DFT results

Formula & Space group & Functional & Computed VBM–CBM gap [eV] \\
\hline
LaThCo$_{2}$Ni$_{8}$ & #191 & GGA-PBEsol & 0.00 \\
La$_{2}$TiAu$_{4}$O$_{2}$ & #2 & r²SCAN & 0.00 \\
Ti5Ni8Al3 & Pm-3m & r²SCAN & 0.00 \\
Ca5Zr3Ge6SiTeO28 & Pm & DD-r²SCANH with spin-orbit coupling & 5.65 \\